formula  system  functional  bond length from Zn to the ligand's O on N [Å]  shortest Zn–amine N bond distance [Å]  longest Zn–N(amine) distance of the ligand [Å]  shortest Zn–Ow bond distance [Å]  longest Zn–OH2 bond length [Å]
[Zn(NH2OH)3(H2O)3]²⁺(aq)  octahedral, singlet, ligand bound by 1 O on N and 2 amine N, protonated at O on N ×2 and amine N; ligand, in any protonation state: hydroxylamine  B3LYP-D4/C-PCM with no outer waters  2.085  2.124  2.155  2.168  2.238